First-principles data

With r2SCAN+D3(BJ), we obtain for scandium indium aluminum nitride (Sc2InAl2N5) [R3m, #160] a heat of formation of -1.40 eV atom⁻¹.

Calculations on the Mo-Pt-Co compound Mo2PtCo [Pmm2, #25] with DFT-PBEsol yield a V/N of 13.8 Å^3/atom.